Calculated properties

* oxygen vacancy near the a-SiO2/a-InGaZnO4 interface, 3.1 angstroms inside the InGaZnO4 (amorphous) from interface 2: r²SCAN (remark: one site in one model; a metastable level in HSE06; the glass itself may hold the carrier; the same calculation in HSE06 missed its lab check) (+1/0) charge transition level above the VBM of amorphous InGaZnO4 1.42 eV